First-principles data

Ga2TeSe [R3m, no. 160], 2D form, 2-layer | SCAN (remark: doubtful) | ionization potential 4.92 eV